Calculated properties

| Formula | Case | Method | Remark | Longitudinal surface stress along the 6.69 Å edge of the surface cell (negative if compressive) [N/m] | Surface stress perpendicular to the 6.69 Å cell edge (tensile positive) [N/m] | Unsigned shear surface stress along the cell's 6.69 Å side [N/m] |
|---|---|---|---|---|---|---|
| a free-standing (-111) film of 3 cation layers cut from monoclinic (P21/c) HfO2 | bare | r²SCAN+rVV10 | not checked against measurements | 3.94 | 2.40 | 0.09 |